First-principles data

crystal & space group & system & expt. & theory & theoretical energy gap [eV] \\
\hline
CaHfIrGa & F$\bar{4}$3m & - & - & DD-PBE0 & 1.3 \\
LaCO & C2/m & (010) surface plane, 7.9 Å film & - & DFT-PBEsol & 2.7 \\
SrPdP & P6$_{3}$/mmc & - & - & HSE03 & 0.0 \\
niobium disulfide & P$\bar{6}$m2 & - & NbS2 (phase not stated): band gap = 0 eV (a metal, no gap) & HSE06+D3(BJ) & 0.0 \\
palladium silicide & P4/nmm & - & Pd2Si (P-62m): band gap = 0 eV (a metal, no gap) & DFT-HSE06 & 0.0 \\
CaMg$_{2}$Cu$_{2}$ & I4/mmm & (100) surface plane, 6.2 Å film & - & r2SCAN+D3(BJ)-ATM & 0.0 \\
TaW$_{2}$Mo$_{4}$ & Cm & (010) surface plane, 4.7 Å film & - & HSE12s & 0.0 \\
La$_{2}$AgCu & Pmn2$_{1}$ & - & - & HSE12 & 0.0 \\
La$_{6}$GaSn$_{2}$ & P$\bar{6}$2m & (10$\bar{1}$0) surface plane, 7.1 Å film & - & DFT-HSE06 & 0.0 \\
V4ZnGeC2 & P-6m2 & (11-20) surface, 4.4 Å film & - & DFT-r2SCAN & 0.0 \\
Pb$_{3}$S$_{2}$Br$_{2}$ & - & film, in (001) orientation,, about 8 Å thick (on the ordered crystal's own axes) & - & DFT-PBEsol & 1.6 \\
TiV$_{2}$Mo & - & film, in (110) orientation,, about 9 Å thick, with Zr for the outermost Ti & - & DFT-PBEsol & 0.0 \\